| Crystal | Symmetry | Theory | Remark | Result |
|---|---|---|---|---|
| LiCuCoF6 | P42nm | HSE06 | - | highest Co on-site moment magnitude within atom-centered spheres 3.18 Bohr magnetons; highest Cu on-site moment magnitude within atom-centered spheres 0.85 Bohr magnetons; highest F on-site moment magnitude within atom-centered spheres 0.14 Bohr magnetons |
| LTT NiPr$_2$O$_4$ | - | HSE06 | 4f moments left out | highest Ni on-site moment magnitude within atom-centered spheres 1.63 Bohr magnetons |
| HgKRb$_2$F$_6$ | P$\bar{1}$ | HSE06 | - | highest Hg on-site moment magnitude within atom-centered spheres 0.37 Bohr magnetons; highest F on-site moment magnitude within atom-centered spheres 0.17 Bohr magnetons |
| Fe$_8$Sr$_7$BaO$_{24}$ | Pm$\bar{3}$m | HSE06 | - | highest Fe on-site moment magnitude within atom-centered spheres 3.54 Bohr magnetons |
| InVSbO6 | C2/c | HSE06 | - | highest V on-site moment magnitude within atom-centered spheres 0.80 Bohr magnetons |
| ZnCu$_2$CaBa$_2$O$_6$ | P4/mmm | HSE06 | - | highest Cu on-site moment magnitude within atom-centered spheres 0.65 Bohr magnetons |
| UK$_3$Si$_2$O$_8$ | P$\bar{3}$m1 | HSE06 | - | highest U on-site moment magnitude within atom-centered spheres 0.88 Bohr magnetons |
| PdNiCaO$_4$ | Imma | HSE06 | - | highest Ni on-site moment magnitude within atom-centered spheres 1.71 Bohr magnetons |
| CoNa₃F₇ | Cm | HSE06 | - | highest Co on-site moment magnitude within atom-centered spheres 0.91 Bohr magnetons |
| Ni$_2$ZnO$_4$ | Cm | HSE06 | - | highest Ni on-site moment magnitude within atom-centered spheres 1.69 Bohr magnetons; highest O on-site moment magnitude within atom-centered spheres 0.16 Bohr magnetons |
| Fe2P5O15 | Pc | HSE06 | - | highest Fe on-site moment magnitude within atom-centered spheres 4.11 Bohr magnetons |
| HgAg$_2$AcF$_8$ | P$\bar{1}$ | HSE06 | - | highest Ag on-site moment magnitude within atom-centered spheres 0.34 Bohr magnetons |
| Pd$_2$Cs$_3$Br$_7$ | I4/mmm | HSE06 | - | highest Pd on-site moment magnitude within atom-centered spheres 0.91 Bohr magnetons |
| SnCeNa$_2$Cl$_8$ | P2/m | HSE06 | - | highest Ce on-site moment magnitude within atom-centered spheres 0.98 Bohr magnetons; highest Sn on-site moment magnitude within atom-centered spheres 0.25 Bohr magnetons; highest Cl on-site moment magnitude within atom-centered spheres 0.14 Bohr magnetons |
| CoNaCsCl$_4$ | P2$_1$/m | HSE06 | - | highest Co on-site moment magnitude within atom-centered spheres 2.58 Bohr magnetons |
| CoCsF$_4$ | I4/mcm | HSE06 | - | highest Co on-site moment magnitude within atom-centered spheres 3.14 Bohr magnetons; highest F on-site moment magnitude within atom-centered spheres 0.16 Bohr magnetons |
| Cr$_2$MnZnF$_8$ | C2/m | HSE06 | - | highest Mn on-site moment magnitude within atom-centered spheres 4.22 Bohr magnetons; highest Cr on-site moment magnitude within atom-centered spheres 3.13 Bohr magnetons |
| ScNi$_2$PbO$_6$ | R3 | HSE06 | - | highest Ni on-site moment magnitude within atom-centered spheres 1.47 Bohr magnetons |
| NiFeTa4O12 | Cmmm | HSE06 | - | highest Fe on-site moment magnitude within atom-centered spheres 3.49 Bohr magnetons; highest Ni on-site moment magnitude within atom-centered spheres 1.73 Bohr magnetons |
| Li2CeVO4 | I-4m2 | HSE06 | - | highest V on-site moment magnitude within atom-centered spheres 2.08 Bohr magnetons |
| Mn2O3F | Amm2 | HSE06 | - | highest Mn on-site moment magnitude within atom-centered spheres 3.36 Bohr magnetons |
| TlNa$_3$F$_7$ | Cm | HSE06 | - | highest F on-site moment magnitude within atom-centered spheres 0.28 Bohr magnetons |
| quadruple perovskite Mn$_4$Cu$_3$CaO$_{12}$ | Im$\bar{3}$ | HSE06 | - | highest Mn on-site moment magnitude within atom-centered spheres 2.61 Bohr magnetons; highest Cu on-site moment magnitude within atom-centered spheres 0.72 Bohr magnetons |
| Ba$_2$NpO$_{10}$P$_2$ | C2/m | HSE06 | - | highest Np on-site moment magnitude within atom-centered spheres 0.80 Bohr magnetons |
| VPbOBr$_4$ | C2 | HSE06 | - | highest V on-site moment magnitude within atom-centered spheres 0.74 Bohr magnetons; highest O on-site moment magnitude within atom-centered spheres 0.12 Bohr magnetons |
| MoO(HSO4)(SO4) | P21/c | HSE06 | - | highest Mo on-site moment magnitude within atom-centered spheres 0.41 Bohr magnetons |
| NiBi$_3$Ba$_4$O$_{12}$ | Im$\bar{3}$m | HSE06 | - | highest Ni on-site moment magnitude within atom-centered spheres 1.70 Bohr magnetons |
| UK$_2$Cl$_6$ | P$\bar{1}$ | HSE06 | - | highest U on-site moment magnitude within atom-centered spheres 1.87 Bohr magnetons |
| RhKO$_3$ | R$\bar{3}$ | HSE06 | - | highest Rh on-site moment magnitude within atom-centered spheres 0.82 Bohr magnetons |
| UTlO$_3$ | Pm$\bar{3}$m | HSE06 | - | highest U on-site moment magnitude within atom-centered spheres 0.91 Bohr magnetons |
| SrMnCl6 | C2/c | HSE06 | - | highest Mn on-site moment magnitude within atom-centered spheres 3.16 Bohr magnetons |
| Fe3O4F2 | C2/m | HSE06 | - | highest Fe on-site moment magnitude within atom-centered spheres 4.00 Bohr magnetons; highest O on-site moment magnitude within atom-centered spheres 0.14 Bohr magnetons |